DFT results

* amorphous In-Ga-Zn oxide (In:Ga:Zn = 4:1:1), 11 O atoms (those within 4 Å of the defect) at an O vacancy holding one H (charge +1; as H on metal; the missing O was bonded to 2 In, 1 Ga and 1 Zn; nearest metals Ga at 2.0 Å, Zn at 2.2 Å, In at 2.4 Å, In at 2.6 Å and In at 2.8 Å): DFT-r2SCAN (remark: not checked against measurements; a learned potential made the glass; without the cell's charged background, about 0.2 eV higher per unit of positive charge) mean initial-state O 1s binding-energy shift (relative to the same atoms without the defect) 0.18 eV
* InGaZnO4 with an amorphous structure, 11 O atoms (those within 4 Å of the defect) at an O vacancy (charge +2; the missing O was bonded to 1 Ga and 2 Zn; nearest metals Zn at 2.2 Å, Ga at 2.5 Å, Zn at 2.8 Å, Ga at 3.1 Å and Ga at 3.5 Å): DFT-r2SCAN (remark: not checked against measurements; a learned potential made the glass; without the cell's charged background, about 0.2 eV higher per unit of positive charge) mean initial-state O 1s binding-energy shift (relative to the same atoms without the defect) 0.16 eV
* HfO2 on (001) germanium, model's 19 O atoms bonded to four Hf in the amorphous HfO2 in a stack: PBEsol on HSE06 geometries (remark: atoms' shifts narrowly missed their lab check; one small model of the interface) mean initial-state O 1s binding-energy shift (relative to the mean line inside the amorphous HfO2) 0.11 eV, lowest initial-state O 1s binding-energy shift (relative to the mean line inside the amorphous HfO2) -0.24 eV, highest initial-state O 1s binding-energy shift (relative to the mean line inside the amorphous HfO2) 0.50 eV
* Ru(0001)/a-Al2O3/Ru(0001), model's 67 O atoms bonded to three Al in the amorphous Al2O3 in a stack: PBEsol on r²SCAN geometries (remark: atoms' shifts narrowly missed their lab check; one small model of the interface; the stack has a lower, rebuilt form; the shift's zero is unsure by a few tenths of an eV) mean initial-state O 1s binding-energy shift (relative to the mean line 3 to 5.5 Å from the metal in the amorphous Al2O3) 0.05 eV, lowest initial-state O 1s binding-energy shift (relative to the mean line 3 to 5.5 Å from the metal in the amorphous Al2O3) -0.67 eV, highest initial-state O 1s binding-energy shift (relative to the mean line 3 to 5.5 Å from the metal in the amorphous Al2O3) 0.92 eV
* amorphous multicomponent oxide with In, Ga and Zn cations in a mole ratio of 2:1:3, 10 O atoms (those within 4 Å of the defect) at an O vacancy (charge 0; the missing O was bonded to 2 In, 1 Ga and 1 Zn; nearest metals Ga at 1.7 Å, In at 2.1 Å, In at 2.4 Å, Zn at 2.7 Å and Zn at 2.9 Å): DFT-r2SCAN (remark: not checked against measurements; a learned potential made the glass; it may ionize in a larger cell) mean initial-state O 1s binding-energy shift (relative to the same atoms without the defect) 0.12 eV
* amorphous multicomponent oxide with In, Ga and Zn cations in a mole ratio of 2:1:2, 12 non-hydroxyl O atoms (those within 4 Å of the defect) at interstitial H (charge -1; as a hydroxyl; nearest metals Ga at 2.5 Å, Ga at 2.6 Å, Zn at 2.7 Å, Zn at 2.7 Å and Zn at 3.0 Å): DFT-r2SCAN (remark: not checked against measurements; a learned potential made the glass; it may ionize in a larger cell; metals trap two of the electrons, and in HSE06 such forms are almost never as stable as charge +1; includes a lasting rearrangement of the glass; without the cell's charged background, about 0.2 eV higher per unit of positive charge) mean initial-state O 1s binding-energy shift (relative to the same atoms without the defect) -0.06 eV
* amorphous InGa3Zn2O8 with an amorphous HfO2 overlayer, model's 49 O atoms bonded to three Hf in the amorphous HfO2 in a stack: PBEsol on HSE06 geometries (remark: atoms' shifts narrowly missed their lab check; one small model of the interface; includes this model's interface dipole) mean initial-state O 1s binding-energy shift (relative to the mean line inside the amorphous InGa3Zn2O8) -0.77 eV, lowest initial-state O 1s binding-energy shift (relative to the mean line inside the amorphous InGa3Zn2O8) -1.20 eV, highest initial-state O 1s binding-energy shift (relative to the mean line inside the amorphous InGa3Zn2O8) -0.40 eV
* amorphous In-Zn-O with In:Zn = 1:3, 12 O atoms (those within 4 Å of the defect) at an O vacancy holding one H (charge +1; as H on metal; the missing O was bonded to 4 Zn; nearest metals Zn at 1.7 Å, Zn at 2.0 Å, Zn at 2.4 Å, Zn at 2.6 Å and Zn at 3.4 Å): DFT-r2SCAN (remark: not checked against measurements; a learned potential made the glass; includes a lasting rearrangement of the glass; without the cell's charged background, about 0.2 eV higher per unit of positive charge) mean initial-state O 1s binding-energy shift (relative to the same atoms without the defect) 0.09 eV
* amorphous multicomponent oxide with In, Ga and Zn cations in a mole ratio of 5:1:6, 11 O atoms (those within 4 Å of the defect) at an O vacancy (charge 0; the missing O was bonded to 2 In and 2 Zn; nearest metals In at 1.6 Å, Zn at 1.8 Å, Zn at 2.1 Å, In at 2.3 Å and Ga at 3.7 Å): DFT-r2SCAN (remark: not checked against measurements; a learned potential made the glass) mean initial-state O 1s binding-energy shift (relative to the same atoms without the defect) 0.14 eV
* amorphous multicomponent oxide with In, Ga and Zn cations in a mole ratio of 4:2:3, 12 O atoms (those within 4 Å of the defect) at an O vacancy (charge +2; the missing O was bonded to 2 In, 1 Ga and 1 Zn; nearest metals Ga at 2.0 Å, In at 2.1 Å, In at 2.5 Å, Zn at 2.6 Å and Zn at 3.2 Å): DFT-r2SCAN (remark: not checked against measurements; a learned potential made the glass; without the cell's charged background, about 0.2 eV higher per unit of positive charge) mean initial-state O 1s binding-energy shift (relative to the same atoms without the defect) 0.21 eV
* amorphous InGaZnO4 with an amorphous HfO2 overlayer, model's 4 O atoms bonded to two Zn and one Ga in the amorphous InGaZnO4 in a stack: PBEsol on HSE06 geometries (remark: atoms' shifts narrowly missed their lab check; one small model of the interface) mean initial-state O 1s binding-energy shift (relative to the mean line inside the amorphous InGaZnO4) -0.38 eV, lowest initial-state O 1s binding-energy shift (relative to the mean line inside the amorphous InGaZnO4) -0.75 eV, highest initial-state O 1s binding-energy shift (relative to the mean line inside the amorphous InGaZnO4) 0.20 eV
* amorphous In-Zn-O with In:Zn = 1:5, 10 non-hydroxyl O atoms (those within 4 Å of the defect) at interstitial H (charge -1; as a hydroxyl; nearest metals Zn at 2.4 Å, Zn at 2.5 Å, In at 2.6 Å, Zn at 2.7 Å and In at 2.9 Å): DFT-r2SCAN (remark: not checked against measurements; a learned potential made the glass; it may ionize in a larger cell; metals trap two of the electrons, and in HSE06 such forms are almost never as stable as charge +1; without the cell's charged background, about 0.2 eV higher per unit of positive charge) mean initial-state O 1s binding-energy shift (relative to the same atoms without the defect) -0.02 eV
* amorphous Ga-Zn-O with Ga:Zn = 5:1, 14 O atoms (those within 4 Å of the defect) at an O vacancy (charge +2; the missing O was bonded to 4 Ga; nearest metals Ga at 1.9 Å, Ga at 2.1 Å, Ga at 2.2 Å, Ga at 2.4 Å and Ga at 3.6 Å): DFT-r2SCAN (remark: not checked against measurements; a learned potential made the glass; without the cell's charged background, about 0.2 eV higher per unit of positive charge) mean initial-state O 1s binding-energy shift (relative to the same atoms without the defect) 0.32 eV
* amorphous multicomponent oxide with In, Ga and Zn cations in a mole ratio of 1:2:1, 99 O atoms, non-defective cell, melt-quench realization 4: DFT-r2SCAN (remark: not checked against measurements; a learned potential made the glass) mean initial-state O 1s binding-energy shift (of the 6 bonded to 3 In and 1 Ga, relative to the mean of all) 0.21 eV, mean initial-state O 1s binding-energy shift (of the 19 bonded to 1 In and 2 Ga, relative to the mean of all) -0.04 eV, mean initial-state O 1s binding-energy shift (of the 5 bonded to 1 In, 2 Ga and 1 Zn, relative to the mean of all) 0.07 eV, mean initial-state O 1s binding-energy shift (of the 6 bonded to 1 In, 1 Ga and 1 Zn, relative to the mean of all) -0.24 eV, mean initial-state O 1s binding-energy shift (of the 3 bonded to 1 In, 1 Ga and 2 Zn, relative to the mean of all) -0.03 eV
* amorphous In-Ga-Zn oxide (In:Ga:Zn = 5:1:3), 13 O atoms (those within 4 Å of the defect) at an O vacancy holding one H (charge +1; as H on metal; the missing O was bonded to 2 In, 1 Ga and 1 Zn; nearest metals Ga at 2.0 Å, In at 2.3 Å, In at 2.5 Å, Zn at 2.5 Å and In at 3.4 Å): DFT-r2SCAN (remark: not checked against measurements; a learned potential made the glass; without the cell's charged background, about 0.2 eV higher per unit of positive charge) mean initial-state O 1s binding-energy shift (relative to the same atoms without the defect) 0.10 eV
* amorphous multicomponent oxide with In, Ga and Zn cations in a mole ratio of 10:1:1, 12 non-hydroxyl O atoms (those within 4 Å of the defect) at interstitial H (charge -1; as a hydroxyl; nearest metals In at 2.6 Å, In at 2.7 Å, In at 2.7 Å, In at 2.8 Å and In at 2.9 Å): DFT-r2SCAN (remark: not checked against measurements; a learned potential made the glass; it may ionize in a larger cell; metals trap two of the electrons, and in HSE06 such forms are almost never as stable as charge +1; without the cell's charged background, about 0.2 eV higher per unit of positive charge) mean initial-state O 1s binding-energy shift (relative to the same atoms without the defect) -0.02 eV
* amorphous In-Ga-O with In:Ga = 2:1, 12 O atoms (those within 4 Å of the defect) at an O vacancy holding one H (charge -1; as H on metal; the missing O was bonded to 2 In and 1 Ga; nearest metals In at 1.8 Å, In at 2.2 Å, Ga at 2.9 Å, Ga at 3.2 Å and Ga at 3.2 Å): DFT-r2SCAN (remark: not checked against measurements; a learned potential made the glass; it may ionize in a larger cell; metals trap two of the electrons, and in HSE06 such forms are almost never as stable as charge +1; without the cell's charged background, about 0.2 eV higher per unit of positive charge) mean initial-state O 1s binding-energy shift (relative to the same atoms without the defect) 0.06 eV
* amorphous Ga2O3, 15 O atoms (those within 4 Å of the defect) at an O vacancy holding one H (charge +1; as H on metal; the missing O was bonded to 3 Ga; nearest metals Ga at 1.8 Å, Ga at 2.0 Å, Ga at 2.3 Å, Ga at 3.1 Å and Ga at 3.2 Å): DFT-r2SCAN (remark: not checked against measurements; a learned potential made the glass; without the cell's charged background, about 0.2 eV higher per unit of positive charge) mean initial-state O 1s binding-energy shift (relative to the same atoms without the defect) -0.06 eV
* amorphous In-Zn-O with In:Zn = 1:1, 13 non-hydroxyl O atoms (those within 4 Å of the defect) at interstitial H (charge -1; as a hydroxyl; nearest metals In at 2.3 Å, In at 2.7 Å, Zn at 2.8 Å, In at 2.8 Å and Zn at 3.0 Å): DFT-r2SCAN (remark: not checked against measurements; a learned potential made the glass; it may ionize in a larger cell; metals trap two of the electrons, and in HSE06 such forms are almost never as stable as charge +1; includes a lasting rearrangement of the glass; without the cell's charged background, about 0.2 eV higher per unit of positive charge) mean initial-state O 1s binding-energy shift (relative to the same atoms without the defect) 0.01 eV
* amorphous multicomponent oxide with In, Ga and Zn cations in a mole ratio of 2:3:1, 12 O atoms (those within 4 Å of the defect) at an O vacancy (charge +2; the missing O was bonded to 2 In, 1 Ga and 1 Zn; nearest metals Ga at 1.7 Å, Zn at 2.1 Å, In at 2.4 Å, In at 2.5 Å and In at 3.5 Å): DFT-r2SCAN (remark: not checked against measurements; a learned potential made the glass; includes a lasting rearrangement of the glass; without the cell's charged background, about 0.2 eV higher per unit of positive charge) mean initial-state O 1s binding-energy shift (relative to the same atoms without the defect) 0.10 eV
* amorphous ZrO2 sandwiched between TiN(001) electrodes with 5.2 additional O atoms/nm², model's 42 O atoms bonded to four Zr in the amorphous ZrO2 in a stack: PBEsol on r²SCAN geometries (remark: atoms' shifts narrowly missed their lab check; one small model of the interface; the shift's zero is unsure by a few tenths of an eV) mean initial-state O 1s binding-energy shift (relative to the mean line 3 to 5.5 Å from the metal in the amorphous ZrO2) 0.12 eV, lowest initial-state O 1s binding-energy shift (relative to the mean line 3 to 5.5 Å from the metal in the amorphous ZrO2) -0.23 eV, highest initial-state O 1s binding-energy shift (relative to the mean line 3 to 5.5 Å from the metal in the amorphous ZrO2) 0.49 eV
* amorphous multicomponent oxide with In, Ga and Zn cations in a mole ratio of 1:3:2, 12 non-hydroxyl O atoms (those within 4 Å of the defect) at interstitial H (charge -1; as a hydroxyl; nearest metals Ga at 2.4 Å, Zn at 2.5 Å, Zn at 2.5 Å, Zn at 2.7 Å and Ga at 2.7 Å): DFT-r2SCAN (remark: not checked against measurements; a learned potential made the glass; metals trap two of the electrons, and in HSE06 such forms are almost never as stable as charge +1; includes a lasting rearrangement of the glass; without the cell's charged background, about 0.2 eV higher per unit of positive charge) mean initial-state O 1s binding-energy shift (relative to the same atoms without the defect) -0.08 eV
* amorphous Ga-Zn oxide (Ga:Zn = 1:5), 13 O atoms (those within 4 Å of the defect) at an O vacancy (charge 0; the missing O was bonded to 4 Zn; nearest metals Zn at 1.5 Å, Zn at 1.6 Å, Zn at 2.3 Å, Zn at 2.4 Å and Zn at 3.6 Å): DFT-r2SCAN (remark: not checked against measurements; a learned potential made the glass) mean initial-state O 1s binding-energy shift (relative to the same atoms without the defect) -0.14 eV
* amorphous InGaZnO4 with an amorphous Al2O3 overlayer, model's 10 O atoms bonded to four Al in the amorphous Al2O3 in a stack: PBEsol on HSE06 geometries (remark: atoms' shifts narrowly missed their lab check; one small model of the interface; the band offset between the layers probably has the wrong sign) mean initial-state O 1s binding-energy shift (relative to the mean line inside the amorphous InGaZnO4) -0.58 eV, lowest initial-state O 1s binding-energy shift (relative to the mean line inside the amorphous InGaZnO4) -0.97 eV, highest initial-state O 1s binding-energy shift (relative to the mean line inside the amorphous InGaZnO4) 0.25 eV